First-principles data

We ran DFT-r2SCAN on RuAcNaH6 (space group P3m1, #156) and found that its zz component of the Na electric-field-gradient tensor in its principal axis system is 1.61 ×10²¹ V/m², its EFG asymmetry (Na) is 0.00, its absolute value of the nuclear quadrupole coupling constant of sodium is 4.05 MHz, its highest-frequency Na NQR line is 2.03 MHz, its zz component of the Ac electric-field-gradient tensor in its principal axis system is 14.3 ×10²¹ V/m² and its EFG asymmetry (Ac) is 0.00.

We ran DFT-r2SCAN on Hf4C3N (space group R-3m) and found that its zz component of the N electric-field-gradient tensor in its principal axis system is -0.96 ×10²¹ V/m², its EFG asymmetry (N) is 0.00, its absolute value of the nuclear quadrupole coupling constant of nitrogen is 0.476 MHz and its highest-frequency N NQR line is 0.357 MHz.

When Ir5RhNb2 (space group Pbam, #55) is calculated with DFT-r2SCAN, the zz component of the Nb electric-field-gradient tensor in its principal axis system is 0.37 ×10²¹ V/m², the EFG asymmetry (Nb) is 0.93, the absolute value of the nuclear quadrupole coupling constant of niobium is 2.89 MHz and the highest-frequency Nb NQR line is 0.446 MHz.

We ran DFT-r2SCAN on ZrScAs2 (space group R-3m, #166) and found that its zz component of the Sc electric-field-gradient tensor in its principal axis system is 0.35 ×10²¹ V/m², its EFG asymmetry (Sc) is 0.00, its absolute value of the nuclear quadrupole coupling constant of scandium is 1.87 MHz, its highest-frequency Sc NQR line is 0.402 MHz, its zz component of the Zr electric-field-gradient tensor in its principal axis system is -1.14 ×10²¹ V/m² and its EFG asymmetry (Zr) is 0.00.

When CrPbSeO6 (space group C2, #5) is calculated with DFT-r2SCAN, the zz component of the Pb electric-field-gradient tensor in its principal axis system is -14.4 ×10²¹ V/m², the EFG asymmetry (Pb) is 0.19, the zz component of the Cr electric-field-gradient tensor in its principal axis system is -6.54 ×10²¹ V/m², the EFG asymmetry (Cr) is 0.09, the absolute value of the nuclear quadrupole coupling constant of chromium is 23.7 MHz and the highest-frequency Cr NQR line is 11.9 MHz.

When RbLiCe2Se4 (space group Cmcm) is calculated with r²SCAN+rVV10, the zz component of the Rb electric-field-gradient tensor in its principal axis system is 1.29 ×10²¹ V/m², the EFG asymmetry (Rb) is 0.83, the absolute value of the nuclear quadrupole coupling constant of rubidium is 4.18 MHz, the highest-frequency Rb NQR line is 2.32 MHz, the zz component of the Li electric-field-gradient tensor in its principal axis system is -0.06 ×10²¹ V/m² and the EFG asymmetry (Li) is 0.17.

We ran DFT-r2SCAN on Cd2SrRb3F9 (space group P-3m1, #164) and found that its zz component of the Sr electric-field-gradient tensor in its principal axis system is -3.15 ×10²¹ V/m², its EFG asymmetry (Sr) is 0.00, its absolute value of the nuclear quadrupole coupling constant of strontium is 23.3 MHz, its highest-frequency Sr NQR line is 3.88 MHz, its zz component of the Cd electric-field-gradient tensor in its principal axis system is 0.63 ×10²¹ V/m² and its EFG asymmetry (Cd) is 0.00.

We ran DFT-r2SCAN on ScZrGa (space group I4mm) and found that its zz component of the Sc electric-field-gradient tensor in its principal axis system is -0.85 ×10²¹ V/m², its EFG asymmetry (Sc) is 0.00, its absolute value of the nuclear quadrupole coupling constant of scandium is 4.50 MHz, its highest-frequency Sc NQR line is 0.965 MHz, its zz component of the Zr electric-field-gradient tensor in its principal axis system is 2.11 ×10²¹ V/m² and its EFG asymmetry (Zr) is 0.00.

When Pd2AgBr6 (space group C2/c, #15) is calculated with r²SCAN+rVV10, the zz component of the Ag electric-field-gradient tensor in its principal axis system is 6.39 ×10²¹ V/m² and the EFG asymmetry (Ag) is 0.09.

We ran DFT-r2SCAN on PtPd6Mn (space group Fm-3m, #225) and found that its zz component of the Mn electric-field-gradient tensor in its principal axis system is 0.00 ×10²¹ V/m², its zz component of the Pd electric-field-gradient tensor in its principal axis system is 2.64 ×10²¹ V/m², its EFG asymmetry (Pd) is 0.00, its absolute value of the nuclear quadrupole coupling constant of palladium is 42.2 MHz, its highest-frequency Pd NQR line is 12.6 MHz and its zz component of the Pt electric-field-gradient tensor in its principal axis system is 0.00 ×10²¹ V/m².

We ran r²SCAN+U+rVV10 on C4H6NiO6 (space group P21/c, #14) and found that its zz component of the Ni electric-field-gradient tensor in its principal axis system is -3.18 ×10²¹ V/m², its EFG asymmetry (Ni) is 0.55, its absolute value of the nuclear quadrupole coupling constant of nickel is 12.5 MHz and its highest-frequency Ni NQR line is 6.53 MHz.

When Cd2VO7P (space group Cm, #8) is calculated with DFT-r2SCAN, the zz component of the P electric-field-gradient tensor in its principal axis system is 4.16 ×10²¹ V/m² and the EFG asymmetry (P) is 0.15.